Calculated properties

formula & symmetry & case & method & remark & result & measured \\
\hline
B20 CoGe & P213, no. 198 & - & r²SCAN & - & VRH shear modulus G 86.79 GPa; modulus of elasticity (Hill average) 224.0 GPa; elastic stiffness c11 276.5 GPa; elastic stiffness c12 129.3 GPa; elastic stiffness c44 96.86 GPa; Hill-averaged Poisson ratio 0.291 & - \\
Se1 Zn1 & P63mc, no. 186 & constrained to the ZnS lattice & GGA-PBE & - & VRH shear modulus G 22.37 GPa; modulus of elasticity (Hill average) 62.79 GPa; elastic stiffness c11 138.3 GPa; elastic stiffness c12 99.02 GPa; elastic stiffness c13 83.21 GPa & unstrained Se1 Zn1 (F-43m): shear modulus 29.1 GPa, Young's modulus 71 GPa (298 K, Irtran 4) \\
Co2 Fe3 & Fmmm, no. 69 & - & EAM (force field) & - & VRH shear modulus G 63.88 GPa; modulus of elasticity (Hill average) 171.5 GPa; Hill-averaged Poisson ratio 0.342; aggregate compressional wave velocity V_P 5.672 km s⁻¹; speed of sound (shear waves, polycrystal) 2.778 km s⁻¹; elastic Debye temperature θ_D 412.1 K & - \\
Br1 N1 Ti2 & P-6m2, no. 187 & - & PET-OMat-S (machine-learned potential) & - & VRH shear modulus G 101.6 GPa; modulus of elasticity (Hill average) 238.7 GPa; elastic stiffness c11 287.8 GPa; elastic stiffness c12 64.27 GPa; elastic stiffness c13 31.31 GPa; elastic stiffness c33 272.8 GPa & - \\
ordered Si2.5Ge0.5C2 & Imm2, no. 44 & - & PET-OMat-S (machine-learned potential) & - & VRH shear modulus G 126.3 GPa; modulus of elasticity (Hill average) 301.4 GPa; Hill-averaged Poisson ratio 0.193; calculated Vickers hardness (empirical relation) 19.08 GPa; aggregate compressional wave velocity V_P 9.617 km s⁻¹; speed of sound (shear waves, polycrystal) 5.934 km s⁻¹ & - \\
Ca3 Mg2 & P4/mbm, no. 127 & - & GGA-PBE & - & VRH shear modulus G 8.85 GPa; modulus of elasticity (Hill average) 23.48 GPa; elastic stiffness c11 33.40 GPa; elastic stiffness c12 15.60 GPa; elastic stiffness c13 20.90 GPa; elastic stiffness c33 23.62 GPa & - \\
Nb1 Si8 Ti3 & Pmm2, no. 25 & - & PET-OMAD-S (machine-learned potential) & - & VRH shear modulus G 95.70 GPa; modulus of elasticity (Hill average) 233.3 GPa; Hill-averaged Poisson ratio 0.219; aggregate compressional wave velocity V_P 7.657 km s⁻¹; speed of sound (shear waves, polycrystal) 4.594 km s⁻¹; elastic Debye temperature θ_D 626.7 K & - \\
MgRu6As2P2 & Amm2 & - & PET-MAD-S 1.6 (machine-learned potential) & - & VRH shear modulus G 77.70 GPa; modulus of elasticity (Hill average) 206.4 GPa; Hill-averaged Poisson ratio 0.328; aggregate compressional wave velocity V_P 5.835 km s⁻¹; speed of sound (shear waves, polycrystal) 2.952 km s⁻¹; elastic Debye temperature θ_D 406.2 K & - \\
In3 P4 Tl1 & P3m1, no. 156 & - & SevenNet-0 (machine-learned potential) & - & VRH shear modulus G 24.46 GPa; modulus of elasticity (Hill average) 63.74 GPa; elastic stiffness c11 95.42 GPa; elastic stiffness c12 37.86 GPa; elastic stiffness c13 35.23 GPa; elastic stiffness c33 80.07 GPa & - \\
Bi1 Sb1 Te3 & R3m, no. 160 & - & SevenNet-l3i5+D3(BJ) (machine-learned potential) & - & VRH shear modulus G 16.22 GPa; modulus of elasticity (Hill average) 42.49 GPa; elastic stiffness c11 62.65 GPa; elastic stiffness c12 24.04 GPa; elastic stiffness c13 29.67 GPa; elastic stiffness c33 45.37 GPa & - \\
Fe1 Mn1 Ni9 Pd1 & P4mm, no. 99 & - & PET-OMat-S (machine-learned potential) & - & VRH shear modulus G 87.00 GPa; modulus of elasticity (Hill average) 225.0 GPa; elastic stiffness c11 248.9 GPa; elastic stiffness c12 149.6 GPa; elastic stiffness c13 145.2 GPa; elastic stiffness c33 252.4 GPa & - \\
N2 Sc1 Y1 & P4/mmm, no. 123 & - & GGA-PBE & - & VRH shear modulus G 132.7 GPa; modulus of elasticity (Hill average) 317.4 GPa; elastic stiffness c11 351.6 GPa; elastic stiffness c12 78.15 GPa; elastic stiffness c13 89.59 GPa; elastic stiffness c33 346.6 GPa & - \\
ordered Zr0.5Ti2.5CN & C2, no. 5 & - & MACE-MPA-0 (machine-learned potential) & - & VRH shear modulus G 96.50 GPa; modulus of elasticity (Hill average) 249.1 GPa; Hill-averaged Poisson ratio 0.291; aggregate compressional wave velocity V_P 7.912 km s⁻¹; speed of sound (shear waves, polycrystal) 4.297 km s⁻¹; elastic Debye temperature θ_D 620.8 K & - \\
Br2 Sr1 & Fm-3m, no. 225 & constrained to the SrCl2 lattice & MACE-MPA-0 (machine-learned potential) & - & VRH shear modulus G 17.93 GPa; modulus of elasticity (Hill average) 49.39 GPa; elastic stiffness c11 119.4 GPa; elastic stiffness c12 40.74 GPa; elastic stiffness c44 9.94 GPa; Hill-averaged Poisson ratio 0.377 & - \\
ordered AgGa1.75Al0.25 & Amm2, no. 38 & - & PET-OMat-S (machine-learned potential) & - & VRH shear modulus G 9.34 GPa; modulus of elasticity (Hill average) 26.71 GPa & - \\
Cl1 N1 Pb2 & R-3m, no. 166 & - & PET-OMAD-S (machine-learned potential) & - & VRH shear modulus G 22.52 GPa; modulus of elasticity (Hill average) 59.78 GPa; elastic stiffness c11 80.77 GPa; elastic stiffness c12 36.45 GPa; elastic stiffness c13 46.42 GPa; elastic stiffness c33 109.6 GPa & - \\
Mg1 O3 Os1 & R-3, no. 148 & - & SevenNet-l3i5 (machine-learned potential) & doubtful: it relaxed to a cell whose proportions differ from the given one's by over 8% & VRH shear modulus G 35.34 GPa; modulus of elasticity (Hill average) 97.69 GPa; elastic stiffness c11 168.4 GPa; elastic stiffness c12 123.3 GPa; elastic stiffness c13 121.1 GPa; elastic stiffness c33 173.7 GPa & - \\
Mg2TiSiO6 & R3 & - & GGA-PBE & - & VRH shear modulus G 95.07 GPa; modulus of elasticity (Hill average) 241.2 GPa; elastic stiffness c11 353.5 GPa; elastic stiffness c12 142.6 GPa; elastic stiffness c13 77.97 GPa & - \\
Al1 Ga5 Sb6 & Pm, no. 6 & - & PET-OMat-S (machine-learned potential) & - & VRH shear modulus G 29.98 GPa; modulus of elasticity (Hill average) 74.05 GPa & - \\
Sr6GaAs5 & P63/mcm & - & PET-OMAD-S (machine-learned potential) & - & VRH shear modulus G 19.37 GPa; modulus of elasticity (Hill average) 47.84 GPa; elastic stiffness c11 58.41 GPa; elastic stiffness c12 14.64 GPa; elastic stiffness c13 16.68 GPa; elastic stiffness c33 57.94 GPa & - \\
Ni3 O6 S1 & R3, no. 146 & - & SevenNet-0 (machine-learned potential) & not the ground state & VRH shear modulus G 66.60 GPa; modulus of elasticity (Hill average) 177.2 GPa; elastic stiffness c11 301.8 GPa; elastic stiffness c12 171.5 GPa; elastic stiffness c13 106.3 GPa; elastic stiffness c33 229.6 GPa & - \\
γ-CuI & F-43m & - & MACE-MPA-0 (machine-learned potential) & - & VRH shear modulus G 13.78 GPa; modulus of elasticity (Hill average) 36.90 GPa; elastic stiffness c11 49.30 GPa; elastic stiffness c12 32.69 GPa; elastic stiffness c44 19.34 GPa; Hill-averaged Poisson ratio 0.339 & C11 45.1 GPa (sphalerite), C12 30.7 GPa (sphalerite), C44 18.2 GPa (sphalerite) \\
ordered In0.5Sc0.5N & P3m1, no. 156 & - & GGA-PBEsol & - & VRH shear modulus G 46.82 GPa; modulus of elasticity (Hill average) 126.3 GPa; elastic stiffness c11 224.4 GPa; elastic stiffness c12 124.1 GPa; elastic stiffness c13 106.7 GPa & - \\
ordered Y3Sc0.5Al0.5N4 & C2/m, no. 12 & - & PET-MAD-S 1.6+D3(BJ) (machine-learned potential) & - & VRH shear modulus G 109.1 GPa; modulus of elasticity (Hill average) 267.9 GPa; Hill-averaged Poisson ratio 0.227; aggregate compressional wave velocity V_P 7.451 km s⁻¹; speed of sound (shear waves, polycrystal) 4.426 km s⁻¹; elastic Debye temperature θ_D 614.8 K & - \\
ordered Zr0.5Ti0.5SSe & P3m1, no. 156 & - & PBE+D3(BJ) & doubtful & VRH shear modulus G 29.44 GPa; modulus of elasticity (Hill average) 71.46 GPa; elastic stiffness c11 127.3 GPa; elastic stiffness c12 27.46 GPa; elastic stiffness c13 14.46 GPa; elastic stiffness c33 49.19 GPa & - \\
NiRu2 & Immm & - & PET-OMat-S (machine-learned potential) & - & VRH shear modulus G 128.4 GPa; modulus of elasticity (Hill average) 329.1 GPa; Hill-averaged Poisson ratio 0.281; aggregate compressional wave velocity V_P 6.129 km s⁻¹; speed of sound (shear waves, polycrystal) 3.380 km s⁻¹; elastic Debye temperature θ_D 478.9 K & - \\
Hf1 O5 W1 & Pm, no. 6 & - & PET-OMat-S (machine-learned potential) & - & VRH shear modulus G 61.90 GPa; modulus of elasticity (Hill average) 158.5 GPa & - \\
fcc Hf & - & - & PET-OMat-S (machine-learned potential) & - & VRH shear modulus G 39.14 GPa; modulus of elasticity (Hill average) 102.4 GPa; elastic stiffness c11 116.0 GPa; elastic stiffness c12 75.51 GPa; elastic stiffness c44 60.73 GPa & Hf (P63/mmc): shear modulus 56 GPa (293 K); Hf (hcp, P63/mmc): Young's modulus 138 GPa (294 K) \\
Au3 Co2 & R-3m, no. 166 & - & EAM (force field) & - & VRH shear modulus G 43.94 GPa; modulus of elasticity (Hill average) 121.7 GPa; elastic stiffness c11 250.8 GPa; elastic stiffness c12 148.8 GPa; elastic stiffness c13 133.2 GPa; elastic stiffness c33 254.2 GPa & - \\
La2RuAlO6 & P4/mmm & - & PET-OMat-S (machine-learned potential) & - & VRH shear modulus G 59.44 GPa; modulus of elasticity (Hill average) 161.1 GPa; elastic stiffness c11 314.7 GPa; elastic stiffness c12 157.5 GPa; elastic stiffness c13 91.11 GPa; elastic stiffness c33 361.1 GPa & - \\
2H-Si0.5Ge0.5 & - & - & Tersoff (force field) & - & VRH shear modulus G 56.95 GPa; modulus of elasticity (Hill average) 140.1 GPa; relative energy vs. the P-6m2 polymorph -2.25 meV/atom; Hill-averaged Poisson ratio 0.230; calculated Vickers hardness (empirical relation) 8.600 GPa; aggregate compressional wave velocity V_P 6.425 km s⁻¹ & - \\
Mg3FeF8 & Cmmm & - & GGA-PBEsol & - & VRH shear modulus G 38.96 GPa; modulus of elasticity (Hill average) 103.7 GPa; largest local magnetic moment (spin contribution) 3.555 Bohr magnetons & - \\